crystal  symmetry  method  average volume per atom [Å^3/atom]
SrTiF6 (strontium hexafluorotitanate)  Fm-3m, no. 225  PET-MAD-S 1.6 (machine-learned potential)  20